Calculated properties

Crystal & System & Theory & Remark & Result \\
\hline
c-Si & boron substitutional complexed with interstitial carbon, ground-state structure at each charge state q & HSE06 & a charge isn't stable at this strain & change in defect formation energy at -2% biaxial strain in the (001) plane, most favorable orientation, charge state +1, Fermi level at the VBM 10 meV; change in defect formation energy at +2% biaxial strain in the (001) plane, most favorable orientation, charge state +1, Fermi level at the VBM 202 meV \\
Ge-I & vacancy, ground-state structure at each charge state q & HSE06 & the spin is unsure; a charge isn't stable at this strain & change in defect formation energy at -2% biaxial strain in the (001) plane, most favorable orientation, charge state -1, Fermi level at the VBM -365 meV \\